Simulation summary

| Formula | Space group | Case | Theory | Remark | Result | expt. |
|---|---|---|---|---|---|---|
| CdHgZn5Se7 | R3m | - | DFT (PBEsol) | - | lowest q = 0 optical phonon frequency ν$_{opt}$ (minus sign if imaginary) 19.52 cm-1 | - |
| triclinic Hf$_{2}$Zn$_{2}$SO$_{5}$ | P1 | - | r2SCAN meta-GGA | - | calculated band gap 2.91 eV | - |
| orthorhombic zirconium disulfide (ZrS$_{2}$) | Pbca | - | GFN1-xTB (tight binding) | - | lowest q = 0 optical phonon frequency ν$_{opt}$ (minus sign if imaginary) 61.49 cm-1 | - |
| tetragonal scandium aluminum nitride Sc$_{2}$AlN$_{3}$ | I4/mmm | uniaxially strained by +2.25% along [001] | HSE06 hybrid DFT | doubtful: two programs disagree under PBEsol | lowest q = 0 optical phonon frequency ν$_{opt}$ (minus sign if imaginary) 111.0 cm-1 | - |
| rhombohedral copper silicide Cu$_{3}$Si$_{2}$ | R$\bar{3}$m | - | HSE06 hybrid DFT | - | electronic density of states near the Fermi level (within about 0.2 eV) 0.236 states/eV per atom | - |
| monoclinic PtSnS$_{2}$Se$_{2}$ | C2/m | uniaxially strained by +0.8% along [001] | PBE0 | - | calculated E$_{g}$ (direct) 2.296 eV | - |
| trigonal Al$_{3}$N$_{2}$As | P3m1 | with the lattice vectors of Ga$_{3}$N$_{2}$As | HSE06 hybrid DFT | - | electronic density of states near the Fermi level (within about 0.4 eV) 0.070 states/eV per atom | - |
| monoclinic disodium cyanamide (Na$_{2}$CN$_{2}$) | C2/m | - | PET-MAD-S 1.6 (machine-learned potential) | - | formation energy from the elements -0.62 eV atom⁻¹ | - |
| PdAuIn2 | P-3m1 | +3% biaxial strain in the (0001) plane | LDA+SOC | - | electronic density of states near the Fermi level (within about 0.2 eV) 0.420 states/eV per atom; Fermi-surface average of v$_{F}$ 9.035 10⁵ m/s | - |
| hexagonal Fe$_{3}$GaSn$_{2}$ intermetallic | P6/mmm | - | DFT-LDA | doubtful: it includes the strain energy of another functional's geometry | formation energy from the elements -0.09 eV atom⁻¹ | - |
| rhombohedral AlCdSbSe | R3m | (0001)-plane biaxial strain: -1.2% | r2SCAN meta-GGA | - | length of lattice vector a 4.301 angstrom; lattice parameter c 21.41 angstrom; mass per unit volume 4.940 g/cm3; average nearest-neighbor distance 2.545 angstrom; shortest Se nearest-neighbour distance 2.424 angstrom; distance from Se to its farthest first-shell neighbor 2.695 angstrom | - |
| CeSnO4 | P4/mmm | - | HSE06 hybrid DFT | - | lowest q = 0 optical phonon frequency ν$_{opt}$ (minus sign if imaginary) -257.4 cm-1 | - |
| trigonal barium strontium antimonide Ba$_{2}$SrSb$_{2}$ | P$\bar{3}$m1 | - | DD-RSH-CAM | - | calculated band gap 0.88 eV | - |
| tetragonal Mg$_{3}$Hf$_{2}$Ru intermetallic | P4/mmm | - | DFT-LDA | - | formation energy from the elements -0.16 eV atom⁻¹ | - |
| rhombohedral magnesium gallium bismuth oxide Mg$_{2}$GaBiO$_{6}$ | R3 | - | PBEsol0 | - | volume per atom 10.6 Å3/atom | - |
| orthorhombic La$_{3}$As$_{2}$Te | Immm | - | r2SCAN meta-GGA | - | electronic density of states near the Fermi level (within about 0.2 eV) 0.326 states/eV per atom | - |
| hexagonal NaGeAs | P6$_{3}$mc | - | M11-L | - | calculated E$_{g}$ (direct) 1.122 eV | - |
| rhombohedral Pd$_{3}$In intermetallic | R$\bar{3}$m | - | r2SCAN meta-GGA | - | electronic density of states near the Fermi level (within about 0.4 eV) 0.733 states/eV per atom; highest Γ-point phonon frequency of the simulation cell 195.9 cm-1 | - |
| rhombohedral Ag$_{2}$TeI$_{6}$ | R$\bar{3}$ | - | TM | doubtful: it includes the strain energy of another functional's geometry | formation energy from the elements -0.35 eV atom⁻¹ | - |
| ordered Cd0.5Zn0.5S0.25Te0.25Se0.5 | Amm2 | - | DFT (PBEsol) | - | volume per atom 25.6 Å3/atom | - |
| orthorhombic TaLuN$_{2}$O | Ima2 | - | SG4 | - | directional harmonic mean hole mass ⟨1/m$_{h}$*⟩⁻¹ 1.411 m₀ | - |
| tetragonal silver bismuth sulfide (AgBiS$_{2}$) | P$\bar{4}$m2 | - | r²SCAN+SOC | - | calculated band gap 0.00 eV | AgBiS2 (phase not stated): band gap = 0.9 eV (reflectivity) |
| SrAgPt2Sn | I-4m2 | - | PET-MAD-S 1.6 (machine-learned potential) | - | formation energy from the elements -0.62 eV atom⁻¹ | - |
| Co6ZnGaSi4 | P6/mmm | - | HSE06 hybrid DFT | doubtful | volume per atom 12.8 Å3/atom | - |
| Sc2CrN3 | I4/mmm | - | SevenNet-l3i5 (machine-learned potential) | not the ground state | volume per atom 10.7 Å3/atom | - |
| K2NaYI6 | R3, no. 146 | - | PET-MAD-S 1.6 (machine-learned potential) | - | compression modulus 13 GPa | - |
| orthorhombic lanthanum scandium aluminum nitride LaSc$_{2}$AlN$_{4}$ | Pmmm | with the lattice vectors of YSc$_{2}$AlN$_{4}$ | HSE06 hybrid DFT | without LO-TO splitting | ω$_{max}$(Γ) 717 cm-1 | - |
| monoclinic scandium titanium carbide Sc$_{2}$Ti$_{4}$C$_{3}$ | C2/m | - | PET-MAD-S 1.6 (machine-learned potential) | - | formation energy from the elements -0.66 eV atom⁻¹ | - |
| tetragonal NbPdGa intermetallic | I4mm | - | r²SCAN+SOC | - | electronic density of states near the Fermi level (within about 0.2 eV) 0.378 states/eV per atom; Fermi-surface average of v$_{F}$ 5.178 10⁵ m/s | - |
| tetragonal AgCuSn$_{2}$ intermetallic | P4/mmm | - | DFT (PBEsol) | - | electronic density of states near the Fermi level (within about 0.2 eV) 0.351 states/eV per atom; Fermi-surface average of v$_{F}$ 9.591 10⁵ m/s; second-order elastic constant C$_{11}$ 93.98 GPa; second-order elastic constant C$_{12}$ 74.52 GPa; second-order elastic constant C$_{13}$ 69.76 GPa; second-order elastic constant C$_{33}$ 110.0 GPa | - |
| Sr2Ru2NiIrAs4 | C222 | -2.4% biaxial strain in the (010) plane | PET-OMat-S (machine-learned potential) | without LO-TO splitting | ω$_{max}$(Γ) 280 cm-1 | - |
| IrCu2Ga | P4/mmm | - | HSE06 hybrid DFT | - | compression modulus 187 GPa | - |